DFT results

When the reaction Al(CO)* + 3 F* → AlF3(CO)(g) at the added Al atom (originally bonded to 5 F) on alpha-AlF₃ (011̄2) slab with one surplus AlF₃ formula unit on the surface (in-plane supercell area: 1.92 nm2) is calculated with ωB97M-V//r2SCAN+rVV10 (remark: not checked against measurements; a state may be metastable), the desorption energy (E_des) of the etch product is 2.57 eV. We ran scalar-relativistic Hartree-Fock on a two-atom system of uncharged Mg and As in free space (zero of energy at infinitely separated atoms, lowest electronic state obtained) (remark: not checked against measurements) and found that its interaction energy ΔE_int at 0.2 Å is 7595.9 eV, its interaction energy ΔE_int at 0.25 Å is 4789.2 eV, its interaction energy ΔE_int at 0.3 Å is 3138.9 eV, its interaction energy ΔE_int at 0.35 Å is 2129.0 eV, its interaction energy ΔE_int at 0.4 Å is 1489.4 eV and its interaction energy ΔE_int at 0.45 Å is 1076.7 eV. We ran ωB97M-V//ωB97X-D3(BJ) on the gas-phase dissociative electron attachment e⁻ + SiH2(NsBu2) → SiH2⁻ + NsBu2 (remark: not checked against measurements) and found that its thermodynamic threshold (T = 0 K) is 1.79 eV. When the reaction SiH₂FBr(g) + e⁻ → SiH₂F⁺(g) + Br⁻(g) + e⁻ is calculated with B2GP-PLYP-D3(BJ)//ωB97X-D3(BJ) (remark: not checked against measurements), the thermodynamic threshold (T = 0 K) is 8.87 eV.